DFT results

Compound  Symmetry  Case  Functional  Calculated band gap [eV]
ZrGeO4  I41/a  +1.6% biaxial strain in the (100) plane  HSE  5.65